First-principles data

Within r2SCAN, Sc3ZrCo (C2/m) is found to have a partial DOS of Sc 3d states at EF per eV and Sc atom of 0.78, a partial DOS of Zr 4d states at EF per eV and Zr atom of 1.41 and a partial DOS of Co 3d states at EF per eV and Co atom of 0.22.

Within r2SCAN, tetragonal LaAu2GeSi (I4mm) is found to have a partial DOS of La 5d states at EF per eV and La atom of 0.36, a partial DOS of La 4f states at EF per eV and La atom of 0.10, a partial DOS of Au 5d states at EF per eV and Au atom of 0.082, a partial DOS of Ge 4s states at EF per eV and Ge atom of 0.037, a partial DOS of Ge 4p states at EF per eV and Ge atom of 0.28 and a partial DOS of Si 3p states at EF per eV and Si atom of 0.24.